Computed values

Within r2SCAN, B13C3N12 (P-3m1) is found to have a shear modulus of 89 GPa and a Young's modulus of 218 GPa.
Within PBEsol, Co3Ge (P-6m2) is found to have a shear modulus of 90 GPa and a Young's modulus of 233 GPa.
Zr8O3N (C2/m) was studied in r2SCAN, where its shear modulus equals 100 GPa and its Young's modulus equals 251 GPa.
Within PBEsol, Ti2Sc3Ge3 (P6_3/mcm) is found to have a shear modulus of 80 GPa and a Young's modulus of 193 GPa.
Within r²SCAN+rVV10, GaTl2Cl9 (C222_1) is found to have a shear modulus of 4 GPa and a Young's modulus of 10 GPa.
Within r2SCAN, Pd2GeP (Pmc2_1) is found to have a shear modulus of 29 GPa and a Young's modulus of 81 GPa.
Pt6CaNa2CsB2 (P6/mmm) was studied in r2SCAN, where its shear modulus equals 39 GPa and its Young's modulus equals 103 GPa.
Within PBEsol, K2YHfAu4 (P4/mmm) is found to have a shear modulus of 21 GPa and a Young's modulus of 54 GPa.